Simulation summary

Formula & Space group & Case & Functional & Computed widest gap in the density of states around E$_F$ [eV] & Computed HOMO-LUMO gap [eV] \\
\hline
Al$_2$B$_5$N$_7$ & Cm, no. 8 & - & HSE06 hybrid DFT & 3.116 & 3.116 \\
In6NP4As & R3 & Si substituting for P (site 2 of 2), 1 in 8 & HSE06 hybrid DFT & 0.418 & 0.000 \\